1. aqueous-phase reaction between H2O and Si(OH)3(SiH2PH2) forming Si(OH)4 and SiH3(PH2), undissociated molecules at 1 mol/L in pure water, no explicit solvent: r2SCAN-D4/SMD//B3LYP-D4 (remark: checked against only a few measurements) free-energy change ΔG from reactants to products at 25 °C -120.9 kJ mol⁻¹
2. the aqueous reaction SiF2(NHSiH3)2 + H2O2 → SiH3(NH2) + SiF2(OOH)(NHSiH3), undissociated molecules at 1 mol/L in pure water, no explicit solvent: DLPNO-CCSD(T)/CBS//B3LYP-D4 plus ωB97M-V/SMD solvation (remark: checked against only a few measurements) free-energy change ΔG from reactants to products at 25 °C -2.1 kJ mol⁻¹
3. formation of P(O)(OH)2(OCd(OH)(H2O)2) and H2S from H3PO4 and Cd(OH)(SH)(H2O)2 in water, undissociated molecules at 1 mol/L in pure water, no explicit solvent: DLPNO-CCSD(T)/CBS//B3LYP-D4 plus ωB97M-V/SMD solvation (remark: checked against only a few measurements) free-energy change ΔG from reactants to products at 25 °C -6.9 kJ mol⁻¹
4. aqueous-phase reaction between SiF2(OH)(CH3) and S(O)2(OH)(OOH) forming SiF2(OH)(OCH3) and H2SO4, undissociated molecules at 1 mol/L in pure water, no explicit solvent: ωB97M-V/C-PCM//B3LYP-D4 (remark: checked against only a few measurements) free-energy change ΔG from reactants to products at 25 °C -338.8 kJ mol⁻¹
5. aqueous-phase reaction between CH3C(O)OOH and SiF3(SiH2PH2) forming CH3COOH and SiF3(OSiH2PH2), undissociated molecules at 1 mol/L in pure water, no explicit solvent: PBE0-D3(BJ)/SMD//B3LYP-D4 (remark: checked against only a few measurements) free-energy change ΔG from reactants to products at 25 °C -513.5 kJ mol⁻¹
6. aqueous-phase reaction between HOCl and SiH(OH)(GeH3)2 forming HCl and SiH(OH)(GeH3)(OGeH3), undissociated molecules at 1 mol/L in pure water, no explicit solvent: DLPNO-CCSD(T)/CBS//B3LYP-D4 plus ωB97M-V/SMD solvation (remark: checked against only a few measurements) free-energy change ΔG from reactants to products at 25 °C -371.2 kJ mol⁻¹
7. aqueous-phase reaction between NH2OH and SiH2(OH)(SbH2) forming SiH2(OH)(ONH2) and SbH3, undissociated molecules at 1 mol/L in pure water, no explicit solvent: r2SCAN-D4/SMD//B3LYP-D4 (remark: checked against only a few measurements) free-energy change ΔG from reactants to products at 25 °C -70.4 kJ mol⁻¹